monoclinic (P21/c) HfO2 with In on 6.25% of the cation sites and Ta on 6.25% of the cation sites, stress-free, one quasi-random Hf28In2Ta2O64 cell; r2SCAN; mean static permittivity (at fixed strain) 18.2; lowest principal static permittivity (at fixed strain) 14.9; middle principal static permittivity (at fixed strain) 19.0; highest principal static permittivity (at fixed strain) 20.7